First-principles data

formula; case; method; remark; stable charge with the Fermi level at the VBM of β-Ga2O3 [e]; stable charge with the Fermi level at the CBM of β-Ga2O3 [e]
O vacancy near the amorphous SiO2/β-Ga2O3(-201) interface; z = 3.0 Å into a-SiO2 (z = 0 at interface 1), bonding neighbors: 2 Si; TASK; "one site in one model; shallow levels aren't counted"; 2; 0.00
Mg on Ga's site near the interface of amorphous Al2O3 on β-Ga2O3(-201); 2.2 Å into the β-Ga2O3 from interface 1; HSE; "one site in one model; shallow levels aren't counted"; 0.00; -1